{"formula": "cubic MgZn3Se4", "sg": "P-43m, #215", "case": "Ti_Zn, ordered alloy", "xc": "r2SCAN", "minimum Ti–Se interatomic distance in charge state +1 [Å]": 2.50, "Δr(Ti) from the lattice site, q = +1 [Å]": 0.01, "minimum Ti–Se interatomic distance in charge state 0 [Å]": 2.59, "Δr(Ti) from the lattice site, q = 0 [Å]": 0.01}